Computed values

An O atom (bonded to 3 In and 1 Ga at 1.86 to 2.37 Å) in In-Ga-Zn oxide (amorphous, 2:1:1 metal atomic ratio) (melt-quench model no. 4, without defects) was studied in LAK on r2SCAN geometries (remark: such values missed their lab check; a learned potential made the glass; the sign means little, as η is near 1), where its quadrupole coupling C_Q of ¹⁷O equals 1.49 MHz.